First-principles data

With PBEsol ΔSCF on HSE06 geometries, we obtain for an O atom (bonded to 1 H at 0.96 Å, 1 Ga at 1.85 Å and 1 In at 2.34 Å; bonded to the added H; 3.4 Å into the amorphous InGa3Zn2O8 from the interface) at C on O's site with added H (charge +7; 2.9 Å into the amorphous InGa3Zn2O8 from the interface) in a stack of HfO<sub>2</sub> on InGa<sub>3</sub>Zn<sub>2</sub>O<sub>8</sub> (both amorphous) (remark: atoms' shifts narrowly missed their lab check; one small model of the interface; includes a wider rearrangement of the stack; an unsure alignment; atoms move off their sites) an O 1s binding energy shift with respect to the same atom without the defect of 2.46 eV, an initial-state contribution to the O 1s core-level shift relative to the same atom without the defect of 1.52 eV and a ΔE<sub>B</sub>^final(O 1s), screening term only, vs. the same atom without the defect of 0.94 eV.
Calculations on a W atom (in Cl4W; bonded to 4 Cl, and to 5 Co of the surface) of reacted WCl6 (split into Cl4W (on Co) and 2 × Cl (on Co)) on bare Co(0001) slab (surface coverage 1.19 nm⁻²) with r²SCAN ΔSCF on r²SCAN+rVV10 geometries (remark: not checked against measurements; other products may be lower; about the mean of a spin-split line; less sure for a transition metal in a compound) yield an E<sub>B</sub>(W 4f7/2) + Φ(adsorbate-free surface) − E<sub>B</sub>(W 4f7/2 of W bonded to 6 Cl in gas-phase WCl<sub>6</sub>) of -6.33 eV, an initial-state W 4f7/2 binding energy shift (vs. W bound to 6 Cl in gaseous WCl<sub>6</sub>, work function of the adsorbate-free surface added) of -3.01 eV and a final-state (FS) term of the W 4f7/2 CLS (ref. W bound to 6 Cl in WCl<sub>6</sub> gas, adsorbate-free surface WF added) of -3.32 eV.
Calculations on the reaction Si3H8(g) + H* → SiH3* + Si2H6(g) (exchange with a surface group; the two bonds swap partners) at a surface Sn atom next to Ge on H-covered Ge(001)-2×1 (2.56 nm² cell) with ωB97M-V//r²SCAN+rVV10 with a CCSD(T) cluster correction (remark: not checked against measurements) yield an adsorption energy before reaction (negative if bound) of -0.59 eV, a reaction energy from separated reactants to separated products of -0.46 eV, a reaction energy from separated reactants to adsorbed products, before desorption of -0.85 eV and a ΔE<sub>des</sub> of the gaseous product of 0.39 eV.
With LC-ωPBE, we obtain for a near-interface O vacancy in polar-face SiO<sub>2</sub>/4H-SiC interface model 4 (3.3 Å into the amorphous SiO2 from interface 1, the Si face, (0001), of 4H-SiC against SiO2, total charge 0, reaction: Si-Si + a free H atom → Si• + H-Si, or a bridge of H) (remark: one path at one site in one model; may include a change elsewhere in the stack; not checked against measurements) an E<sub>TS</sub> − E<sub>FS</sub> of 2.47 eV.
With r²SCAN with semicore states, we obtain for an O atom (bonded to 1 Ga and 3 Zn at 1.87 to 2.06 Å) (the higher in coupling of 2 such) in non-crystalline Ga-Zn oxide of metal composition Ga:Zn = 1:2 (melt-quench model no. 6, without defects) (remark: such values missed their lab check; a learned potential made the glass) a NQCC C_Q for ¹⁷O of 3.09 MHz.
Calculations on the C<sub>O</sub>-Si<sub>Hf</sub> complex in monoclinic hafnium oxide (O site in a shell of 4 Hf, mean radius 2.20 Å, charge states +1 and 0 with net moments of 1 μB and 0 μB respectively) with HISS (remark: it has rearranged away from the named sites; one charge is never the lowest (negative U); the host also self-traps holes; such barriers missed their lab check, and real ones can be far lower) yield a ΔE<sub>b</sub> for hole capture, q = 0 (classical, from potential energy curves along the configuration coordinate) of 1.72 eV and a Marcus barrier for hole capture in charge state 0 of 1.80 eV.
Calculations on gaseous ZrMeF3 (name: trifluoro(methyl)zirconium) with binary-encounter-Bethe (BEB) theory on G0W0 levels//ωB97X-D3(BJ) (remark: not checked against measurements) yield an electron-impact ionisation rate coefficient for Maxwellian electrons at kT = 2 eV of 1e-16 m³/s, an electron-impact ionisation rate coefficient for Maxwellian electrons at kT = 3 eV of 1.1e-15 m³/s, an electron-impact ionisation rate coefficient for Maxwellian electrons at kT = 5 eV of 9e-15 m³/s and an electron-impact ionisation rate coefficient for Maxwellian electrons at kT = 10 eV of 5.7e-14 m³/s.
With HSE06 ΔSCF on r²SCAN+rVV10 geometries, we obtain for a C atom (in a molecule with no bond to the surface; bonded to 3 H and Si; one of 6 alike) of intact adsorbed SiMe3(NHSiMe3) on amorphous SiO<sub>2</sub> with a surface OH density of 4.1 nm⁻² (surface coverage 0.69 nm⁻²) (remark: not checked against measurements; one small patch, and a learned potential made the glass; the surface is metastable, as it has a lower form) a core-level C 1s binding-energy shift (relative to C bonded to 3 H and Si in gaseous SiMe3(NHSiMe3)) of -0.23 eV.
With r²SCAN molecular dynamics, we obtain for one impact of a neutral 5 eV F atom on bromine-terminated silicon (100) in the 2×1 reconstruction (one Br at each end of every dimer) (normal incidence, aimed 0.1 Å from the highest Si atom, on a line passing 0.77 Å from an Br 2.1 Å above the top and 0.10 Å from an Si at the top, slab at 0 K) (remark: one trajectory, not a mean) a max. F depth relative to the highest host atom (positive below, negative above) of -3.18 Å, a closest approach d<sub>min</sub> of the incident particle to any Br atom of 1.49 Å, a closest approach d<sub>min</sub> of the incident particle to any Si atom of 3.25 Å, a largest kinetic energy acquired by a recoiling Si atom of the target of 0.09 eV and a largest kinetic energy acquired by a recoiling Br atom of the target of 1.97 eV.
Calculations on adsorbed atomic Ni on Al-terminated NiAl(100) with rev-vdW-DF2 yield a q<sub>ads</sub> (Bader) of -1.74 e, a ΔΦ<sub>ads</sub> at an area of 1.0 nm² per adsorbate of 0.16 eV and an ω<sub>max</sub> of the adsorbate (harmonic) of 167 cm-1.
Calculations on the reaction SiH2(g) → SiH2* (addition to dangling bonds; one Si atom bonds to the bare site) at a bare C atom on otherwise H-covered diamond(110) (a neighbouring C bears H, 1.07 nm² cell) with r²SCAN+rVV10 yield a length of the newly formed Si-C bond in the product of 1.94 Å.
With HSE06, we obtain for Ag<sub>In</sub> in bixbyite indium oxide (Ia-3) (6-coordinate In site, mean In–O bond length 2.19 Å, spin-only moments 1 μB (charge +1) and 0 μB (charge 0), charge +1 in a higher-lying local minimum) an ε(+/0) − E<sub>v</sub> of 0.73 eV and an E<sub>c</sub> − ε(+/0) of 1.87 eV.
With HSE06, we obtain for the Ga<sub>Al</sub>-Ga<sub>Al</sub> complex in corundum (alumina) (q = +1, S = 1/2, approximately C1 symmetry) a spin population summed over all Al atoms of -0.02 electrons, a spin population summed over all Ga atoms of 0.00 electrons and a spin population summed over all O atoms of 1.02 electrons.
Calculations on an O atom (bonded to 2 Ga and 1 Zn; 3.50 Å from the defect) at an O vacancy holding two H (charge +2; as one H on metal and a hydroxyl; the missing O was bonded to 1 Ga and 3 Zn; nearest metals Zn at 1.8 Å, Zn at 1.9 Å, Ga at 2.2 Å, Zn at 2.9 Å and Ga at 3.3 Å) in non-crystalline In–Ga–Zn oxide with [In]:[Ga]:[Zn] = 1:3:2 with LAK on r²SCAN geometries (remark: such values missed their lab check; a learned potential made the glass) yield a NQCC C_Q for ¹⁷O of -3.94 MHz.
With PBEsol, we obtain for Zr at the Σ3 (112)[1-10] symmetric tilt grain boundary in fcc Rh (one solute atom per 0.71 nm²) (remark: only its sign in r2SCAN was checked against measurements) a solute-induced change in the work of separation per solute atom in the Rice-Wang model, lowest-energy site on either fracture surface (negative = embrittling) of -0.20 eV.
Calculations on the face-centred cubic Ir(111) / H / face-centred cubic Ir(111) stack with H at 3.5 × 10¹⁴ cm⁻² (bottom-up layer sequence, 0° between close-packed rows, leads aligned with one another) with PBEsol (remark: the same calculation in r2SCAN missed its lab check; an idealized interface) yield a smallest work of separation among the possible fracture planes of 4.84 J/m^2.
With rev-vdW-DF2, we obtain for solid Re(C5H4I)(CO)3 (C5H4I has SMILES Ic1cc[cH-]c1) (molecular crystal, space group P212121, 4 formula units per primitive cell) a mean Re-C bond length of 2.170 Å, a shortest non-bonded I...O distance between molecules of 3.19 Å, a shortest non-bonded O...H distance between molecules of 2.39 Å, a shortest non-bonded C...H distance between molecules of 2.83 Å and a shortest non-bonded Re...C distance between molecules of 4.17 Å.
With r²SCAN+rVV10, we obtain for the reaction Ge-Se + NH3 → Ge-NH2 + H-Se of one molecule with one Ge-Se bond in amorphous-phase GeSe (at one 2.4 Å bond picked as typical, with the attacked Ge bonded to 2 Se and 2 Ge, and the leaving Se to 2 Ge at an angle of 94° to the bond, at the transition state) (remark: a learned potential made the glass; other bonds change too; a higher saddle may lie on the way) a Bader charge on Ge at the site of attack of 0.81 e, a net atomic charge of the leaving Se from Bader analysis of -0.34 e, a Bader charge of the nitrogen from the molecule of -1.34 e and a Bader charge of the transferred hydrogen of 0.04 e.
With B3LYP-D4/C-PCM, we obtain for the first transition state in the aqueous cleavage of the Si-N bond of Si(CH2SiH3)(OH)2-NHSiH3 (a cluster model of SiCN) by HF with HCl (3 further explicit waters, etchant at 1 mol/L, its parts already together, associative path; at this point: Si-F forms) a length of the Si–N bond to the leaving group of 1.885 Å, an unsigned wavenumber of the imaginary mode of 180 cm-1, a forming Si–F bond distance of 2.409 Å and an angle between the incoming and leaving groups at the reaction center of 170 °.
Calculations on an N atom (in C4H13N2Si; bonded to 2 C and Si; accepting an H bond from N; one of 2 alike) of the adsorbed product of the step N-H* + SiH(NMe2)3 → N-SiH(NMe2)2* + HNMe2 on TiN(111) with a complete NH monolayer at the would-be N positions (surface coverage 1.08 nm⁻²) with RPBE ΔSCF on r²SCAN+rVV10 geometries (remark: its lab check passed, but had no case like this; an idealized termination; the product may have lower forms; the hole is probably overscreened in this small cell) yield a N 1s BE (vs. E<sub>F</sub>, one-point calibration to experiment) of 399.45 eV and a ΔBE(N 1s) vs. the substrate peak of 2.23 eV.
With transition-state theory with Eckart tunneling on ωB97M-V//ωB97X-D3(BJ), we obtain for the gas-phase abstraction Rh(EtCp)(chd) + CH3 → Rh(cyclo[C(CH2CH2)CHCHCHCH])(chd) + CH4 (chd: 1,3-cyclohexadiene) (remark: not checked against measurements) a log10 of the high-pressure-limit rate constant (cm³ molecule⁻¹ s⁻¹) at 100 °C of -20.3, a log10 of the high-pressure-limit rate constant (cm³ molecule⁻¹ s⁻¹) at 200 °C of -19.1, a log10 of the high-pressure-limit rate constant (cm³ molecule⁻¹ s⁻¹) at 300 °C of -18.2 and a log10 of the high-pressure-limit rate constant (cm³ molecule⁻¹ s⁻¹) at 400 °C of -17.5.
With PBEsol on r²SCAN geometries, we obtain for Sb<sub>C</sub> in titanium carbide (Fm-3m) (remark: not checked against measurements) a solution energy of Sb relative to bulk Sb and diamond of 6.29 eV.
With PBEsol on r²SCAN geometries, we obtain for vacancy-mediated Be diffusion in nickel monosilicide (Pnma) (replacing silicon, paired with a silicon vacancy, b the shortest and c the longest axis) (remark: not checked against measurements) a solute–vacancy binding energy (positive = attractive) of -0.13 eV.
Calculations on a shorted capacitor of polar (Pca21) Hf0.5Zr0.5O2 (001) between Ti-ended TiN(111) electrodes (8 cation planes thick, ordered alloy, rock-salt TiN strained to fit the film, abrupt single-domain model, polarization counted from cubic fluorite, with Mo in place of the metal of the electrode's first plane at its top interface, at the top electrode) with RPBE on r²SCAN+rVV10 geometries (remark: the same calculation in r2SCAN+rVV10 missed its lab check; includes any change in the interface's bonding) yield an electron barrier with polarization pointing away from the electrode minus that with it pointing toward the electrode of -0.56 eV.
Calculations on [Ce(C<sub>10</sub>H<sub>12</sub>N<sub>2</sub>O<sub>8</sub>)(OH)]²⁻ in aqueous solution (roughly pentagonal bipyramidal, doublet, ligand bound by 2 amine N and 4 carboxyl O; ligand, in any protonation state: ethylenediaminetetraacetate) with ωB97M-V/SMD//B3LYP-D4 with no outer waters yield a WBI_min(Ce–O_carboxyl) of 0.38, a largest cerium–carboxyl oxygen Wiberg bond order of 0.40, a WBO_min(Ce–N_amine, ligand) of 0.22, a maximal Wiberg bond index from Ce to a ligand amine N atom of 0.23 and a Wiberg bond index (WBI) between Ce and the hydroxo ligand of 0.77.
With PBEsol, we obtain for the band of the antisymmetric Ru-B stretch of B bonded to three Ru (mixed with the antisymmetric stretch of H bonded to B and Ru; the higher in wavenumber of 2 such; one mode per cell) at the reacting site after the step BH3 → BH2* + H* on bare ruthenium (0001) substrate (cell covering 1.0 square nanometres) (remark: such values missed their lab check in r2SCAN+rVV10; the product may have lower forms) a wave number (harmonic) of 458 cm-1.
With HSE06 + transition-state theory with a kT/h prefactor, we obtain for a Si dangling bond (backed by two Si and one Ge, a centre of the Pb family) near the interface of SiO2 on Si0.75Ge0.25(001) strained to Si (0.9 Å into the Si0.75Ge0.25 from interface 1, total charge 0, reaction: Si-F + H2O → Si-OH + HF) (remark: one path at one site in one model; not checked against measurements) a log10 of the reverse-reaction rate per second with zero-point vibrational energy correction, 125 °C of 1.6 and a log10 of the reverse-reaction rate per second with zero-point vibrational energy correction, 400 °C of 6.5.
Calculations on a Ga atom (bonded to 4 O at 1.82 to 1.88 Å) (the higher in coupling of 2 such) in amorphous Ga-Zn oxide (Ga:Zn = 2:1) (defect-free, quenched sample 8) with LAK on r²SCAN geometries (remark: such values missed their lab check; a learned potential made the glass; the sign means little, as η is near 1) yield a NQCC C_Q for Ga-71 of -13.5 MHz.
With PBEsol (partly with r²SCAN force constants) + T-matrix and Boltzmann transport, we obtain for Nb<sub>Ga</sub> in monoclinic gallium oxide (octahedral Ga site, charge state +1, 1 unpaired electron, no phonon–free-carrier scattering, 1×10²⁰ cm⁻³, direction-averaged) (remark: the same calculation in r2SCAN missed its lab check on dopants that give free carriers; the defect's scattering is probably a little low; leaves out scattering by the defect's spin or reorientation) a κ<sub>lat</sub>(200 K) of 24.7 W/m-K, a κ<sub>lat</sub>(400 K) of 11.4 W/m-K and a κ<sub>lat</sub>(600 K) of 7.51 W/m-K.
Calculations on gaseous ZnCl2(SMe2) (name: dichloro(dimethyl sulfide)zinc) with binary-encounter-Bethe (BEB) theory on G0W0 levels//ωB97X-D3(BJ) (remark: not checked against measurements) yield an electron-impact ionisation rate coefficient for Maxwellian electrons at kT = 2 eV of 4.3e-16 m³/s, an electron-impact ionisation rate coefficient for Maxwellian electrons at kT = 3 eV of 3.8e-15 m³/s, an electron-impact ionisation rate coefficient for Maxwellian electrons at kT = 5 eV of 2.5e-14 m³/s and an electron-impact ionisation rate coefficient for Maxwellian electrons at kT = 10 eV of 1.3e-13 m³/s.
With HISS, we obtain for a Ge vacancy near the HfO<sub>2</sub>/Ge(001) interface (depth 3.2 Å into Ge measured from interface 1, the upper Ge(001) face facing HfO<sub>2</sub>, site bonded to 4 Ge, Fermi energy at the Ge VBM, μ_Ge referenced to Ge) (remark: one site in one model; includes a wider rearrangement of the stack; an unsure charge correction; not checked against measurements) a formation energy, charge state +4 of -0.37 eV, a formation energy, charge state +3 of -0.36 eV, a formation energy, charge state +2 of -0.14 eV and a formation energy, charge state +1 of 0.57 eV.
Calculations on the aqueous cleavage of the Zr-N bond of Zr(OH)3-NH2 (a cluster model of the oxidised surface of a nitride of Zr) by F⁻ (3 further explicit waters, etchant at 1 mol/L, a path on which the metal first binds the new group) with r²SCAN-D4/SMD//B3LYP-D4 (remark: this method missed its lab check; the metal has fewer neighbors than in many solids, so may react far more easily than its film; the metal may hold too few waters; ωB97M-V's barriers on metals are below measured ones) yield a free energy of activation ΔG<sub>act</sub> (25 °C, max. rise from reactants or any prior minimum) of 34.0 kJ/mol and a log10 of the reaction rate per bond in 1/s from the Eyring equation at 25 °C with 1 M etchant of 6.8.